crystal, space group, case, functional, remark, result
Sr2IrPt3Al4, P-4m2, "neutral Ir interstitial, 30-atom cell", DFT-HSE06, doubtful: a label or description may not fit the structure that was computed, DOS near E_F (about ±0.4 eV) 0.332 states/eV per atom
RhCo₂Al₄, "R3̄m, no. 166", "neutral aluminum self-interstitial (Alᵢ), 28 atoms per supercell", optB88-vdW, -, DOS near E_F (about ±0.4 eV) 0.399 states/eV per atom
Ru₃PtNi₃Ge₄, "P3m1, no. 156", "neutral interstitial oxygen (Oᵢ), 33 atoms per supercell", DFT-HSE06, -, DOS near E_F (about ±0.4 eV) 0.404 states/eV per atom
PdCuSn₄, "Fmmm, no. 69", "neutral interstitial boron (Bᵢ), 24 atoms per supercell", DFT-r2SCAN, -, DOS near E_F (about ±0.4 eV) 0.390 states/eV per atom
La2Rh4AgAs3, P-4m2, -, SCAN+rVV10, -, DOS near E_F (about ±0.4 eV) 0.496 states/eV per atom
L12 Fe₃Ge, -, "germanium-site nickel (Ni_Ge), substituted fraction x = 1/8", r²SCAN+rVV10, -, DOS near E_F (about ±0.4 eV) 0.546 states/eV per atom; spin polarisation near the Fermi level -21.13 %; maximum local spin moment 2.683 μB
2H-TaSe2, P63/mmc, "Sb substituting for Ta, 1 in 8", rVV10, "doubtful: the cells may differ in a second way, such as a distortion that only some of them made, so their differences needn't come from the stated change", DOS near E_F (about ±0.4 eV) 0.605 states/eV per atom
Mg₄ZrNb₃N₈, "R3̄m, no. 166", -, DFT-PBEsol, -, DOS near E_F (about ±0.4 eV) 0.273 states/eV per atom
W3Si5C8, Pm, "Ge substituting for C (site 7 of 8), 1 in 16", DFT-r2SCAN, -, DOS near E_F (about ±0.4 eV) 0.301 states/eV per atom
Cu₂C₃S₃, "P1̄, no. 2", "copper-site bismuth (Bi_Cu) (site 1 of 3), 12.5% Bi doping", DFT-HSE06, -, DOS near E_F (about ±0.4 eV) 0.115 states/eV per atom
Sc4BiTe3, I4/mmm, "In substituting for Bi, 1 in 4", DFT-r2SCAN, -, DOS near E_F (about ±0.4 eV) 0.642 states/eV per atom
CaCuBN, "P4/nmm, no. 129", "calcium-site cadmium (Cd_Ca), substituted fraction x = 1/8", rev-vdW-DF2, -, DOS near E_F (about ±0.4 eV) 0.262 states/eV per atom
Pd₆AgBi, "P4/mmm, no. 123", "neutral interstitial nitrogen (Nᵢ), 32 atoms per supercell", DFT-r2SCAN, "doubtful: the average over energy may be far from the value at the Fermi level itself, and can even change the other way", DOS near E_F (about ±0.4 eV) 0.611 states/eV per atom
Ru₇Rh₂Ni, "P3m1, no. 156", "rhodium-site platinum (Pt_Rh) (next to 6 Rh and 6 Ru), 25% Pt doping", DFT (LDA), -, DOS near E_F (about ±0.4 eV) 1.043 states/eV per atom
ErPtSb, "F4̄3m, no. 216", -, TM, -, DOS near E_F (about ±0.4 eV) 1.521 states/eV per atom; spin polarisation near the Fermi level -89.22 %; maximum local spin moment 2.801 μB
L21 Co₂FeAl, -, "cobalt-site silver (Ag_Co), 12.5% Ag doping", PBEsol+SOC, -, DOS near E_F (about ±0.4 eV) 0.629 states/eV per atom; total magnetic moment per cell 19.78 μB; maximum local spin moment 2.758 μB; maximum absolute local orbital moment 0.055 μB
D022 NbAl₃, -, "aluminum-site tin (Sn_Al) (site 1 of 2), substituted fraction x = 1/27", SCAN+rVV10, -, DOS near E_F (about ±0.4 eV) 0.160 states/eV per atom
Ba₂Au₃CuAs₄, "C222, no. 21", "arsenic-site germanium (Ge_As) (site 3 of 3), substituted fraction x = 1/12", DFT-HSE06, -, DOS near E_F (about ±0.4 eV) 0.296 states/eV per atom
Ca3Ir2Si4, C2/m, "neutral Ir-on-Si antisite (next to 3 Ir), 27-atom cell", DFT (LDA), -, DOS near E_F (about ±0.4 eV) 0.474 states/eV per atom
Sc₅ZrP₆, "C2/m, no. 12", -, DFT-PBEsol, -, DOS near E_F (about ±0.4 eV) 0.198 states/eV per atom; G_VRH 72.81 GPa; Young's modulus E in the Hill approximation 179.3 GPa; polycrystalline Poisson's ratio ν (Hill average) 0.232; v_L (polycrystal) 7.351 km/s; isotropic aggregate V_S 4.345 km/s
Co6Al3Ga5, Pm, -, HISS, -, DOS near E_F (about ±0.4 eV) 0.424 states/eV per atom
GeSiC₃, "Cm, no. 8", -, OFR2, -, DOS near E_F (about ±0.4 eV) 0.133 states/eV per atom
HfZrSe3, R-3, -, rSCAN, -, DOS near E_F (about ±0.4 eV) 0.454 states/eV per atom
YPdAl5, P4/mmm, -, r²SCAN+SOC, -, DOS near E_F (about ±0.4 eV) 0.282 states/eV per atom
NiAs-type VS, "P6₃/mmc, no. 194", -, DFT-HSE06, -, DOS near E_F (about ±0.4 eV) 0.540 states/eV per atom
RuCo₂CuAl₄, "R3̄m, no. 166", "neutral copper vacancy defect (Vac_Cu), 32 atoms per supercell", optB86b-vdW, -, DOS near E_F (about ±0.4 eV) 0.538 states/eV per atom
Pd₄Zn₂SnGe, "P4/mmm, no. 123", "neutral palladium vacancy defect (Vac_Pd), 32 atoms per supercell", DFT-HSE06, -, DOS near E_F (about ±0.4 eV) 0.310 states/eV per atom
VSnO₂, "R3̄m, no. 166", "tin-site lead (Pb_Sn), 14.3% Pb doping", DFT-r2SCAN, -, DOS near E_F (about ±0.4 eV) 0.391 states/eV per atom; spin polarisation near the Fermi level 72.28 %; total magnetic moment per cell 13.45 μB; maximum local spin moment 1.641 μB
TaPt₉Ga₂, "P4/mmm, no. 123", -, DFT-HSE06, -, DOS near E_F (about ±0.4 eV) 0.331 states/eV per atom
HfTi₃CrC₅, "R3m, no. 160", "neutral hafnium vacancy defect (Vac_Hf), 40 atoms per supercell", DFT-PBEsol, -, DOS near E_F (about ±0.4 eV) 0.416 states/eV per atom; spin polarisation near the Fermi level 12.41 %; total magnetic moment per cell 3.246 μB; maximum local spin moment 0.888 μB
ZrIrAs, "P31m, no. 157", "neutral arsenic vacancy defect (Vac_As) (next to 6 Ir and 3 Zr), 27 atoms per supercell", rMGGAC, -, DOS near E_F (about ±0.4 eV) 0.402 states/eV per atom
Al₄NPAs₂, "Pmm2, no. 25", "nitrogen-site oxygen (O_N), substituted fraction x = 1/4", DFT-HSE06, -, DOS near E_F (about ±0.4 eV) 0.076 states/eV per atom